Formula  Space group  Theory  Average LO phonon energy [meV]
triclinic calcium aluminum nitride (Ca3Al3N5)  P-1  r²SCAN  58
rhombohedral sodium thallium oxide (NaTlO2)  R-3m  r²SCAN  56
orthorhombic yttrium copper oxide (YCuO3)  Pnma  r²SCAN  50
ZnBeS2  Cm  r²SCAN  54